Simulation summary

compound & space group & system & functional & remark & result \\
\hline
TiSi & Pnma, #62 & suspended 1.02 nm diameter [010]-oriented nanowire, wire stoichiometry Ti$_{10}$Si$_{10}$, 20 atoms in the 1D unit cell & PBEsol on rescaled r2SCAN geometries & - & DOS at E$_F$ 0.598 states/(eV atom) \\
atomic boron incorporated interstitially just below the (100)-oriented Cu surface & - & B in its lowest-energy position at 2.15–4.3 Å depth, 1.7 atoms nm⁻² & r2SCAN+rVV10 on rescaled rev-vdW-DF2 geometries & the same calculation in rev-vdW-DF2 missed its lab check on pure metals & absorption energy of B relative to BH$_3$(g) − 3/2 H$_2$(g) (negative = exothermic) 0.65 eV; energy relative to the adsorbed state B* 0.80 eV \\
bare β-Si$_3$N$_4$ (10$\bar{1}$0) surface & - & Cl atom (in Cl2Zr; bonded to Zr) of reacted ZrCl4 (split into Cl2Zr (on N and Si) and 2 × Cl (on Si)), surface coverage 0.76 nm⁻² & r2SCAN on r2SCAN+rVV10 geometries & other products may be lower & ground-state partial charge on Cl from Bader analysis -0.61 e; Bader atomic charge q(Cl) in the core-hole final state, hole charge counted 0.09 e; adsorbate's uptake of Bader electrons in response to core ionisation (overstates the charge transfer) 0.36 \\
rearranged form of bare β-Ga2O3(010), then modified (O replaced by 2 F: 0.7 per nm²) & - & recoil ejection of GaF from the surface, E$_{kick}$ = 16.23 eV away from the surface along its normal, on GaF as a whole incl. bridging ligands, single run, 3 Ga-O and 1 F-Ga anchoring bonds, Ga 0.53 Å below the topmost atom, 1.37 nm² cell, 0 K & r2SCAN molecular dynamics & - & restoring force on GaF at 9.01 fs 5.75 eV/Å; restoring force on GaF at 19.04 fs 6.31 eV/Å; restoring force on GaF at 29.08 fs 4.76 eV/Å; restoring force on GaF at 41.99 fs 2.66 eV/Å; restoring force on GaF at 55.82 fs 2.30 eV/Å; restoring force on GaF at 71.67 fs 1.57 eV/Å \\
non-crystalline ZrSiO$_4$ & - & reaction Si-O + NH3 → Si-NH2 + H-O of one molecule with one Si-O bond, Si–O bond length 1.68 Å (typical), attacked Si with 4 O neighbours, leaving O with 2 Si and 1 Zr neighbours at 87° and 123° to the bond, molecule absent & r2SCAN+rVV10 & a learned potential made the glass & net charge on the attacked Si by Bader partitioning 3.24 e; partial charge (Bader) on the leaving O -1.64 e \\
amorphous In-Ga-O with In:Ga = 1:5 & - & Ga atom (bonded to 4 O; 3.88 Å from the defect) at an O vacancy (charge +2; the missing O was bonded to 3 Ga; nearest metals Ga at 1.8 Å, Ga at 2.3 Å, Ga at 2.4 Å, Ga at 2.5 Å and In at 3.5 Å) & DFT (r2SCAN) & such values missed their lab check; a learned potential made the glass & NQCC C_Q for Ga-71 29.5 MHz; asymmetry parameter η of the electric field gradient tensor 0.59 \\
dissociation step *Pt(CH$_3$)$_2$(CO)$_2$ → *Pt(CH$_3$)$_2$(CO) + *CO on the (111) facet of Pt & - & - & optB88-vdW//rev-vdW-DF2 & the same calculation in rev-vdW-DF2 missed its lab check & transition-state energy relative to the adsorbed reactant 0.11 eV; transition-state energy relative to the gas-phase reactant -2.63 eV \\
subsurface interstitial S under the Al-terminated γ-TiAl(110) surface & - & indices of the four-atom cell, 1.5 S atoms/nm², most stable site up to 2.15 Å deep & rev-vdW-DF2 & metastable, as a structure with a displaced host atom lies lower & perpendicular height of sulfur measured from the outermost atoms of the clean surface -2.43 angstrom; shortest S–Ti distance 2.28 angstrom; shortest S–Al distance 2.31 angstrom; Bader charge on S -1.95 e \\
polar Pca2_1 HfO$_2$(111) slab between the (0001) faces of two ruthenium electrodes shorted together & - & 6 cation planes thick, hcp Ru strained to fit the film, abrupt single-domain model, polarization counted from cubic fluorite, with 1/2 O removed for each outermost cation at its top interface, polarized toward the top interface, at the interface that the polarization points toward & r2SCAN+rVV10 & not checked against measurements & height of the first electrode layer above the film's outermost cations 2.46 angstrom; electrode rumpling (first atomic layer) 0.15 angstrom; Bader charge summed over the near half of the electrode, per interface area -3.98 e/nm²; ⟨q$_{Bader}$⟩ of the film's outermost O atoms -1.27 e; maximum O–cation rumpling at the film's termination (positive for O outward) 0.39 angstrom \\
molybdenite (MoS$_2$) & P6$_3$/mmc, #194 & interstitial H next to a F atom occupying a S lattice site (H$_{\mathrm{i}}$–F$_{\mathrm{S}}$), 2H polytype, at the measured lattice, charge -1, Cs symmetry, local vibrational mode: the highest of 4 & RPBE & - & wave number within the harmonic approximation 1200 cm-1 \\
sapphire (Al$_2$O$_3$) & - & Tc atom occupying an Al lattice site (Tc$_{\mathrm{Al}}$), net spin moment: 3 μB for charge +1, 2 μB for charge 0 & HISS & such values missed their lab check & Franck–Condon energy E$_{FC}$ in final charge state +1, from the ground-state geometry of initial charge state 0 1.12 eV; Huang–Rhys factor in charge state +1, starting from the geometry of charge state 0 12; effective phonon energy ħΩ in charge state +1, along the +1/0 configuration coordinate 84 meV; Franck–Condon energy E$_{FC}$ in final charge state 0, from the ground-state geometry of initial charge state +1 1.12 eV; Huang–Rhys factor in charge state 0, starting from the geometry of charge state +1 12; effective phonon energy ħΩ in charge state 0, along the +1/0 configuration coordinate 83 meV \\
polar orthorhombic (Pca21) Hf$_{0.5}$Zr$_{0.5}$O$_2$ with Ce on 12.5% of the cation sites & - & on a (001) polar-phase template at 0% epitaxial strain, in its own energetically favored orientation, one Hf$_{14}$Zr$_{14}$Ce$_4$O$_{64}$ quasirandom configuration & HSE06 on r2SCAN+rVV10 geometries & not checked against measurements & shift of the highest occupied level from its position in the polar Pca2_1 film, using anion alignment 0.00 eV; CBM relative to the polar Pca21 film's CBM, anion-aligned 0.00 eV \\
sublimation Mg4(OiPr)4(Me)4(s) → Mg4(OiPr)4(Me)4(g) & - & molecular solid, space group: P2/c, formula units per primitive cell: 2 & rev-vdW-DF2 & this method missed its lab check on differences between like compounds; probably too high, as the crystal has no thermal expansion or disorder & entropy change on sublimation at 298 K and 1 bar 256 J/(mol K) \\
o-ZrO$_2$ (Pca2₁, polar) with 3.12% of O sites vacant and uncompensated & - & (111) film at +2% biaxial strain (Zr$_{32}$O$_{62}$ cell), uniform switching through the Pbcm phase, oxygen moving across the cation layers & DFT-LDA & the same calculation in r2SCAN+rVV10 missed its lab check; real films switch at far lower fields & homogeneous-switching coercive field from the path's steepest slope, forward 14.8 MV/cm; intrinsic coercive field for backward switching, from the steepest slope of the energy path 14.4 MV/cm \\
the reaction SiH3CH3* → SiH2CH3* + H* on Si-terminated PtSi(011) (axes b < a < c) precovered with 3.8 CH3 per nm² & - & 1.58 nm² cell & RPBE//rev-vdW-DF2 & not checked against measurements & ΔE$_{rxn}$ (species adsorbed separately) -1.12 eV \\
bare (0001)-oriented rhenium surface & - & ordered monolayer of the thiol C8H18S (R-SH → RS* + ½ H2, R = octyl), 4.36 molecules/nm², 2 per cell & optB88-vdW on rev-vdW-DF2 geometries & not checked against measurements & SAM formation energy per molecule vs the unfunctionalized surface and gas-phase precursor (negative if exothermic) -2.78 eV \\
rutile SnO$_2$ & P4$_2$/mnm, #136 & Ca atom occupying a Sn lattice site (Ca$_{\mathrm{Sn}}$), charge 0, spin 1, about C2v symmetry, nucleus: Sn with 6 O at 2.00 to 2.09 Å, 3.67 Å from the atom with the most spin, mean of 4 alike & hybrid DFT (HSE06) & the isotropic part lacks core polarization & A(¹¹⁹Sn) principal value (smallest in magnitude) 6.67 MHz; intermediate-magnitude principal component of the tin-119 hyperfine interaction 8.06 MHz; principal ¹¹⁹Sn hyperfine coupling constant of largest magnitude 8.45 MHz \\
TiO$_2$/SiO$_2$ superlattice (rutile phase, (101) stacking) & - & 3 + 1 cation planes per period, cell relaxed to zero stress, P21/c & DD-PBE0 on r2SCAN+rVV10 geometries & not checked against measurements & theoretical band gap 3.26 eV \\
m-ZrO$_2$ & - & Nb atom occupying a Zr lattice site next to a La atom occupying a Zr lattice site (Nb$_{\mathrm{Zr}}$–La$_{\mathrm{Zr}}$), lowest-energy structure taken separately for each charge & DFT (r2SCAN) & not checked against measurements & relaxation volume in charge state 0 9.5 Å³; dE_f/dε for biaxial strain in the (001) plane, tension positive, q = 0 -153 meV/%; strain coefficient of the formation energy for uniaxial stress along [100], tension positive, charge state q = 0 -46 meV/% \\
gas-phase ligand exchange between MoH$_3$Cl and AlH$_3$ to form MoH$_4$ and AlH$_2$Cl & - & - & ωB97X-D3(BJ) & - & interatomic distance R(Mo-H) of the newly created bond in the first product 1.69 angstrom; Mayer bond order of the new Mo-H bond in the first product 0.98; net atomic charge of Mo in the first product by Hirshfeld partitioning 0.55 e; newly formed Al–Cl bond distance in product 2 2.10 angstrom; Mayer bond order of the second product's new aluminum–chlorine bond 1.18; Hirshfeld charge of the aluminum atom in the second product 0.52 e \\
interstitial F in amorphous In-Ga-Zn oxide (In:Ga:Zn = 1:3:2) & - & at a site where it rests at charge -1 as a fluoride ion, with F bonded to Zn at 1.95 Å, Ga at 1.98 Å, Fermi level at the conduction band minimum, against ½F2 & HISS & a learned potential made the glass; not checked against measurements; one site in one model & formation energy in charge state -1 -4.20 eV \\
the reaction (CH3)2NNH2* → CH3N(CH2)NH2* + H* on Rh(111) precovered with 9.9 F per nm² & - & 1.01 nm² cell & rev-vdW-DF2 & this method missed its lab check on clean surfaces' barriers; any barrier to entering the layer is left out & transition-state energy relative to the gas-phase reactant -2.70 eV \\
the reaction CH3CH2OH* → CH3CH2O* + H* on Ir(111) precovered with 1.9 hfac per nm² & - & 1.61 nm² cell, hfac: hexafluoroacetylacetonate & rev-vdW-DF2 & this method missed its lab check on clean surfaces' barriers; any barrier to entering the layer is left out & transition-state energy relative to the gas-phase reactant -0.06 eV \\
ZnInGaO4 & R3m & Pb on Ga's site, ordered model, charge +1 & HSE06 (partly with r2SCAN force constants) + T-matrix & not checked against measurements; the defect's scattering is probably a little low; a charged defect's resonance can depend on the cell's size; the real, disordered material conducts heat much less well & lowest frequency of resonant phonon scattering, identified from phase shifts, sharp or broad 2.5 THz \\